{"formula": "trigonal In2MoO6", "sg": "P321", "xc": "r2SCAN", "volume [Å3/atom]": 12}
{"formula": "hexagonal LaFe4Si2", "sg": "P63/mmc", "xc": "r2SCAN", "volume [Å3/atom]": 16}
{"formula": "NiRh7S12", "sg": "P1", "xc": "r2SCAN", "volume [Å3/atom]": 16}
{"formula": "tetragonal CrTa8Nb7S8", "sg": "P4mm", "xc": "r2SCAN+rVV10", "volume [Å3/atom]": 17}
{"formula": "rhombohedral BiNi2TiO6", "sg": "R3", "xc": "r2SCAN+U+rVV10", "volume [Å3/atom]": 11}
{"formula": "rhombohedral Rh3Te8", "sg": "R-3", "xc": "r2SCAN", "volume [Å3/atom]": 25}
{"formula": "monoclinic AuVCl6", "sg": "P21/c", "xc": "r2SCAN+U+rVV10", "volume [Å3/atom]": 24}
{"formula": "Sn2Sb2O6(C2O4)", "sg": "C2/m", "xc": "r2SCAN+U+rVV10", "volume [Å3/atom]": 15}
{"formula": "Au2Sn", "sg": "C2/m", "case": "no spin", "xc": "r2SCAN", "volume [Å3/atom]": 21}
{"formula": "orthorhombic SbC2N2F5", "sg": "Cmcm", "xc": "r2SCAN+rVV10", "volume [Å3/atom]": 16}
{"formula": "tetragonal Mn4VO10", "sg": "P42/mnm", "xc": "r2SCAN+U", "volume [Å3/atom]": 9}
{"formula": "orthorhombic CdGa6GeAs8", "sg": "Imm2", "xc": "r2SCAN+rVV10", "volume [Å3/atom]": 23}